[r2SCAN meta-GGA] dinickel nitride (Ni₂N) (space group No. 123), (100) facet, spin-paired calculation: specific surface energy = 1.51 J m-2
[r2SCAN meta-GGA] InNbO3 (space group P1), (111) surface: specific surface energy = 0.64 J m-2
[r2SCAN meta-GGA] (110) Sr₃Ta₂O₈ surface (space group No. 15): specific surface energy = 0.61 J m-2
[r2SCAN meta-GGA] (100) ErIrGa surface (space group No. 62): specific surface energy = 1.49 J m-2